{"formula": "SiH2I2/In0.5Ga0.5As(110), clean surface", "case": "molecular adsorption, coverage 0.69 nm⁻²", "xc": "r²SCAN+rVV10", "remark": "the alloy is an ordered stand-in; at best metastable, as a reacted form is lower in r2SCAN+rVV10", "closest bonding distance of adsorbate I to surface In [Å]": 3.26, "maximum change in I–Si bond length upon adsorption [Å]": 0.037, "maximum change in Si–H bond length upon adsorption [Å]": -0.002}